Simulation summary

With HSE06+D3, we obtain for trigonal InSiTe3 in P-31m, No. 162 (+1.6% biaxial strain parallel to (0001)) a frequency of the lowest Γ-point optical mode (negative values denote imaginary frequencies) of 32.14 cm^-1.
With SOGGA, we obtain for tetragonal Ca2IrCuC in P4/mmm, No. 123 a frequency of the lowest Γ-point optical mode (negative values denote imaginary frequencies) of -33.21 cm^-1.
With r²SCAN, we obtain for rhombohedral Ca2AuO2I in R-3m, No. 166 a frequency of the lowest Γ-point optical mode (negative values denote imaginary frequencies) of 57.97 cm^-1, a Tr(κ_L)/3 at 300 K of 4.892 W m-1 K-1, a κ_L (⊥ c, 300 K) of 5.725 W m-1 K-1, a κ_L along the c axis at 300 K of 3.225 W m-1 K-1 and a mean phonon thermal conductivity κ_ph at 300 K, excluding phonon-isotope scattering of 4.926 W m-1 K-1.
With GGA-PBEsol, we obtain for In4Al2NSbAs4 in Pm (+0.5% uniaxial strain along [100]) a frequency of the lowest Γ-point optical mode (negative values denote imaginary frequencies) of 32.61 cm^-1.
Calculations on orthorhombic ScTi2N3 in Immm, No. 71 with GGA-PBEsol yield a frequency of the lowest Γ-point optical mode (negative values denote imaginary frequencies) of 226.8 cm^-1, an electron-phonon coupling constant λ of 0.491 and a conduction-electron mean free path at 300 K of 5.828 nm.
With HSE06+D3, we obtain for monoclinic MgGeO3 in P2_1/m, No. 11 a frequency of the lowest Γ-point optical mode (negative values denote imaginary frequencies) of 88.61 cm^-1.
Calculations on tetragonal Mg3Zn2Sn in P4/mmm, No. 123 with SOGGA yield a frequency of the lowest Γ-point optical mode (negative values denote imaginary frequencies) of 53.21 cm^-1.
With HSE06, we obtain for ε-Fe (ε_biax = +1.5% in the (11-20) plane, all other strains zero) a frequency of the lowest Γ-point optical mode (negative values denote imaginary frequencies) of 247.7 cm^-1.
With PET-OMAD-S (machine-learned potential), we obtain for monoclinic AuAgSn4 in P2/m, No. 10 a frequency of the lowest Γ-point optical mode (negative values denote imaginary frequencies) of 32.40 cm^-1.
With GGA-PBEsol, we obtain for Ce3YO in Pm-3m (at 0.5 GPa) a frequency of the lowest Γ-point optical mode (negative values denote imaginary frequencies) of 97.65 cm^-1.
With r²SCAN, we obtain for monoclinic Pb2O3 in P2_1/c, No. 14 a frequency of the lowest Γ-point optical mode (negative values denote imaginary frequencies) of 40.66 cm^-1, an average electronic part of the relative permittivity of 6.519 and a zero-frequency electronic refractive index (directional average) of 2.553.
With GGA-PBEsol, we obtain for monoclinic Tl2BaSn2Te4 in C2/m, No. 12 a frequency of the lowest Γ-point optical mode (negative values denote imaginary frequencies) of 22.72 cm^-1.
Calculations on LiLaO2 in R-3m with r²SCAN yield a frequency of the lowest Γ-point optical mode (negative values denote imaginary frequencies) of 166.1 cm^-1, an average electronic part of the relative permittivity of 3.322, a zero-frequency electronic refractive index (directional average) of 1.823 and an optical anisotropy Δn (n_e − n_o) of -0.258.
With PET-MAD-S 1.6 (machine-learned potential), we obtain for CuAg2Al in I4/mmm (on the lattice of CuAg2In) a frequency of the lowest Γ-point optical mode (negative values denote imaginary frequencies) of 51.08 cm^-1.
With GGA-PBEsol, we obtain for monoclinic BiAlTe3 in P2_1/m, No. 11 a frequency of the lowest Γ-point optical mode (negative values denote imaginary frequencies) of 29.55 cm^-1, a Tr(κ_L)/3 at 300 K of 1.147 W m-1 K-1 and a mean phonon thermal conductivity κ_ph at 300 K, excluding phonon-isotope scattering of 1.151 W m-1 K-1.
Calculations on hexagonal Sc3In in P63/mmc with HSE12s yield a frequency of the lowest Γ-point optical mode (negative values denote imaginary frequencies) of 95.02 cm^-1.
With GGA-PBEsol, we obtain for trigonal ordered Cd0.75Zn0.25S0.75Te0.25 in P3m1, No. 156 (+3% biaxial strain parallel to (0001)) a frequency of the lowest Γ-point optical mode (negative values denote imaginary frequencies) of 25.12 cm^-1.
Calculations on triclinic Ca2LaRuO6 in P-1, No. 2 with r²SCAN (remark: not the ground state) yield a frequency of the lowest Γ-point optical mode (negative values denote imaginary frequencies) of 78.38 cm^-1.
With PET-OMat-S (machine-learned potential), we obtain for monoclinic Cd3Al3Bi3SeS2 in Cm, No. 8 a frequency of the lowest Γ-point optical mode (negative values denote imaginary frequencies) of 35.71 cm^-1.
With MACE-MPA-0 (machine-learned potential), we obtain for Nb6Mo in C2/m a frequency of the lowest Γ-point optical mode (negative values denote imaginary frequencies) of 102.7 cm^-1.
With GGA-PBEsol, we obtain for tetragonal ScAgAu in I4mm, No. 107 a frequency of the lowest Γ-point optical mode (negative values denote imaginary frequencies) of 114.8 cm^-1.
With r²SCAN, we obtain for triclinic ordered CdAl0.75Ga0.25AsO in P1, No. 1 (at the lattice parameters of Mg4Al3GaAs4O4) a frequency of the lowest Γ-point optical mode (negative values denote imaginary frequencies) of 23.20 cm^-1.
Calculations on tetragonal MgGa2Se4 in P-42m, No. 111 with GGA-PBEsol yield a frequency of the lowest Γ-point optical mode (negative values denote imaginary frequencies) of 73.34 cm^-1.
Calculations on tetragonal TiGeTe in P4/nmm, No. 129 (at the lattice parameters of HfGeTe) with HSE06 yield a frequency of the lowest Γ-point optical mode (negative values denote imaginary frequencies) of 77.13 cm^-1.